At the r2SCAN level, BaGa(PO4)2 (P-3) shows a spin-wave stiffness of 551 meV Å² and an exchange stiffness constant of 1.4 pJ/m.
At the HSE06 + spin-orbit coupling level, negative charge carriers (e⁻) in BaInGeF (P4/nmm) shows a thermopower S with 1e+20 carriers/cm³ at 600 K of 2 μV/K and a thermopower S with 1e+21 carriers/cm³ at 600 K of 2 μV/K.
According to r²SCAN + spin-orbit coupling, LaMnNi4 (P-6m2) has a magnetocrystalline anisotropy K of -0.031 MJ/m³ and a magnetocrystalline anisotropy energy of -0.017 meV per magnetic atom.
At the r2SCAN level, the 193Ir Mössbauer spectrum of YIrPtSi2 (P4/nmm) shows a ΔEQ(Ir) of 0.36 mm/s, an Ir-site Vzz of 2.31 ×10²¹ V/m² and a (Vxx − Vyy)/Vzz at the Ir site of 0.00.
According to r2SCAN, a-Al2Sr2O5/4H-SiC (remark: a learned potential made the glass) has an insulator density of 3.651 g/cm^3 and an optical permittivity of the dielectric of 2.819.
At the r2SCAN level, HfAu2 (I4/mmm) shows a Hf-site Vzz of -3.04 ×10²¹ V/m², an abs(CQ) for Hf of 247 MHz, a highest Hf NQR frequency of 53.0 MHz, an Au-site Vzz of -4.45 ×10²¹ V/m² and a (Vxx − Vyy)/Vzz at the Au site of 0.00.
According to r2SCAN, LaZr5 (P-6m2) has a number of electrons outside the atoms per formula unit of 0.24.
According to r²SCAN+U, KMn3AlO8 (Cm) has a Curie-Weiss temperature θCW of 18 K and a spin-wave velocity along the fastest direction of 2.3 km/s.
At the r²SCAN + spin-orbit coupling level, p-type conduction in Sr5Si2N6 (C2/c) shows a thermopower S with 1e+21 carriers/cm³ at 600 K of 107 μV/K.
At the r²SCAN+rVV10 level, Sr5P2 (C2/c) shows a μ_P of -0.01 μ_B.
According to r2SCAN, K2TlNp2O7 (Cc) has an atomic volume of 17.0 Å^3/atom.
At the r2SCAN level, Ca4Pd3Au (P4/mmm) shows an abs(CQ) for Au of 3.07 MHz and a highest Au NQR frequency of 1.53 MHz.
According to r²SCAN with HSE06 band edges, the point defect Hf_{i} in strontium hafnium oxide (SrHfO3) (Pnma) has a transition level (2+/4+) above Ev of 4.31 eV, a transition level (2+/4+) below Ec of 1.54 eV, a transition level (0/2+) above Ev of 4.88 eV, a transition level (0/2+) below Ec of 0.98 eV, an acceptor level (-/0) above Ev of 5.43 eV and an acceptor level (-/0) below Ec of 0.42 eV.
According to r²SCAN+rVV10, Ba4RhPd (C2/c) has a shortest Ba–Rh bond length of 2.82 Å and a shortest Ba–Pd bond length of 3.08 Å.
According to r2SCAN, Y3Ir2 (P-3m1) has an Ir-site Vzz of -8.37 ×10²¹ V/m², a (Vxx − Vyy)/Vzz at the Ir site of 0.00, an abs(CQ) for Ir of 165 MHz and a highest Ir NQR frequency of 82.5 MHz.
At the r²SCAN+U+rVV10 level, K2Ni(CO3)2·4H2O (P2_1/c) (T = 300 K) shows a median phonon mean free path for heat conduction of 8.9 nm and a median τph (heat carriers) of 4.7 ps.